Simulation summary

formula; space group; case; method; remark; result
MgHN; Ama2; (110) surface, 8.8 Å film; LAK; -; E_vac − E_CBM 2.30 eV
BaCuCrTe3; No. 11; -; PBE0; -; magnetic moment 0.50 μ_B/atom
In2Ga3As3Sb2; No. 8; Ge incorporated on the As sublattice (site 1 of 3), 1 out of 9; r2SCAN+D3(BJ); doubtful; substitution energy 0.93 eV
VPt3Te8; No. 164; Ta incorporated on the Pt sublattice (site 2 of 2), 1 out of 9; HSE06+D3(BJ); -; "total spin magnetic moment of the cell 6.193 μ_B; maximum local spin moment 2.072 μ_B"
RuAsSe; No. 4; -; HSE; -; theoretical bandgap energy 1.69 eV
VCr3; No. 123; neutral Cr antisite on the vanadium site, 32-atom host supercell; SG4; -; near-Fermi-level density of states (DOS, window half-width ≈ 0.4 eV) 0.628 states/eV per atom
Pd6NiSn; No. 123; -; LAK; -; theoretical bandgap energy 0.00 eV
Fe6CoNi; No. 166; neutral vacant Fe site (next to 1 Co, 4 Fe and 3 Ni), 32-atom host supercell; GGA-PBEsol; -; "near-Fermi-level density of states (DOS, window half-width ≈ 0.4 eV) 0.915 states/eV per atom; spin polarization around the Fermi energy -22.71 %; total spin magnetic moment of the cell 67.44 μ_B; maximum local spin moment 2.647 μ_B"
NiSi2; No. 225; Zr incorporated on the Ni sublattice, 1 out of 8; r2SCAN+rVV10; -; near-Fermi-level density of states (DOS, window half-width ≈ 0.4 eV) 0.354 states/eV per atom
khatyrkite (Al2Cu); -; Ti incorporated on the Cu sublattice, doped with 12.5% titanium; GGA-PBEsol; -; near-Fermi-level density of states (DOS, window half-width ≈ 0.4 eV) 0.393 states/eV per atom
Au3In3BiSb2; No. 156; (11-20)-oriented surface, 9.3 Å thick; MS-B86bl; doubtful; near-Fermi-level density of states (DOS, window half-width ≈ 0.2 eV) 0.378 states/eV per atom
TiCoRhAl; I-4m2; -; r²SCAN; -; "density 7.383 g/cm3; average nearest-neighbor distance ⟨dNN⟩ 2.586 Å; mean separation ⟨d⟩ between cobalt and its 12 closest neighbors 2.719 Å"
IrNi5Zn4; P4/mmm; -; MACE-MPA-0 (machine-learned potential); -; ΔHf -0.18 eV per atom
InB4Sb5; No. 44; (100)-oriented surface, 7.5 Å thick; HSE12; -; theoretical smallest valence-to-conduction band gap at the same k-point 1.159 eV
ZrTi2V2N5; No. 166; -; r²SCAN; -; near-Fermi-level density of states (DOS, window half-width ≈ 0.4 eV) 0.570 states/eV per atom
Ca6Ir6Al2Ga; No. 71; -; GGA-PBEsol; -; "near-Fermi-level density of states (DOS, window half-width ≈ 0.4 eV) 0.482 states/eV per atom; energy relative to the composition-weighted average of Ca2Ir2Ga and Ca2Ir2Al in their Immm forms -0.125 meV atom⁻¹"
Cr2RhN; No. 187; neutral vacant Cr site, 36-atom host supercell; DFT-LDA; -; near-Fermi-level density of states (DOS, window half-width ≈ 0.4 eV) 0.972 states/eV per atom
ScZn2; No. 191; (11-20)-oriented surface, 6.4 Å thick; r²SCAN; -; work function φ 4.24 eV
TaVCo10Cu4; No. 65; -; r²SCAN; doubtful; magnetic moment 0.84 μ_B/atom
Co4Pt2Cu; No. 166; (11-20)-oriented surface, 5.2 Å thick; optB88-vdW; -; "near-Fermi-level density of states (DOS, window half-width ≈ 0.2 eV) 1.152 states/eV per atom; spin polarization around the Fermi energy -66.09 %; maximum local spin moment 1.903 μ_B"
MoReS3Te; No. 6; atomically thin sheet, 1-layer; r²SCAN; -; near-Fermi-level density of states (DOS, window half-width ≈ 0.2 eV) 0.623 states/eV per atom
Ti4W; No. 11; (010)-oriented surface, 6.9 Å thick; r2SCAN+SOC; -; near-Fermi-level density of states (DOS, window half-width ≈ 0.2 eV) 1.457 states/eV per atom
EuPt4In; No. 216; -; HSE; -; "near-Fermi-level density of states (DOS, window half-width ≈ 0.4 eV) 0.401 states/eV per atom; spin polarization around the Fermi energy 25.82 %; maximum local spin moment 6.888 μ_B"
Tl2Te3; No. 15; (010)-oriented surface, 12.9 Å thick; SG4; -; ionization potential (IP) 4.50 eV
CuZnP2O7; No. 5; -; BEEF-vdW; -; maximum local spin moment 0.654 μ_B
In4GaAlAs6; Pm; neutral H interstitial, 24-atom cell, from the pure elements; r²SCAN; -; ΔEf 1.42 eV
Ba2Au2SnAs; No. 187; (11-20)-oriented surface, 9.2 Å thick; HSE; doubtful: it includes the strain energy of another functional's geometry; surface energy σ 0.64 J m-2
PuH2; No. 225; neutral vacant H site, 24-atom host supercell; MVS; not the ground state; "near-Fermi-level density of states (DOS, window half-width ≈ 0.4 eV) 0.552 states/eV per atom; spin polarization around the Fermi energy 44.95 %; total spin magnetic moment of the cell 39.05 μ_B; maximum local spin moment 4.845 μ_B"
Hf2Ni3CuAl2; No. 156; (11-20)-oriented surface, 6.1 Å thick; r²SCAN; -; "average nearest-neighbor distance ⟨dNN⟩ 2.460 Å; film thickness t from the outermost nuclear positions 4.271 Å; shortest interatomic distance 2.358 Å"
LaScAgGa; -; (110) film, about 13 Å thick, with In for the outermost Ga; HSE; -; theoretical bandgap energy 0.00 eV
β-Sr2GeN2; -; (110)-oriented surface, 9.7 Å thick; GGA-PBEsol; -; E_vac − E_CBM 2.24 eV
ZrCu2Si2; No. 139; (100)-oriented surface, 7.4 Å thick; r²SCAN; -; surface energy σ 1.91 J m-2